Computed values

ZrSnCl8 [P2] by PET-OMAD-S+D3(BJ) (machine-learned potential) -> bulk modulus 13 GPa
Ta3Al3C5 [P63/mmc] by PET-OMat-S (machine-learned potential) -> bulk modulus 209 GPa
TiSSe [P3m1] by PBE+D3(BJ) -> bulk modulus 42 GPa
Ge2Pb3C3Sn2 [P3m1] by MACE-MPA-0 (machine-learned potential) -> bulk modulus 61 GPa
Hg4S3Se [P3m1] by PET-MAD-S 1.6 (machine-learned potential) -> bulk modulus 52 GPa
ScIrAs [P-62m] by PET-MAD-S 1.6 (machine-learned potential) -> bulk modulus 155 GPa
LiPO2 [R-3m] by PBE -> bulk modulus 108 GPa
lutetium orthoaluminate [R3m] by SevenNet-0 (machine-learned potential) -> bulk modulus 184 GPa